{"compound": "gaseous NS⁻", "system": "triplet, anion of: nitrogen monosulfide", "method": "ωB97X-D3(BJ)", "distance between the nitrogen and sulfur atoms [Å]": 1.579}